| Formula | System | Theory | Remark | Imaginary wavenumber ν̃‡ with the spectator glass atoms fixed [1/cm] | La–O distance for the scissile bond (attacked to departing atom) [Å] | La–O_mol distance at the attacked La [Å] | Distance of the transferred hydrogen atom from the molecule's oxygen atom [Å] | O(leaving)–H(transferred) distance [Å] |
|---|---|---|---|---|---|---|---|---|
| amorphous phase of La2Si2O7 | reaction La-O + CH3OH → La-OCH3 + H-O of one molecule with one La-O bond, at one 2.74 Å bond picked as typical, with the attacked La bonded to 7 O, and the leaving O to 4 La at angles of 94°, 105° and 133° to the bond, at the transition state | r²SCAN+rVV10 | a learned potential made the glass; other bonds change too | 286 | 3.98 | 2.47 | 1.01 | 1.60 |